DFT results

* Sn₅SSe₂Te₂ (No. 160), in the Ge₅SSe₂Te₂ lattice: LDA density of states within about 0.2 eV of the Fermi level 0.125 states/eV per atom
* Sr2BiSb2 (Immm), on the lattice of Ba2BiSb2: AM05+U density of states within about 0.2 eV of the Fermi level 0.442 states/eV per atom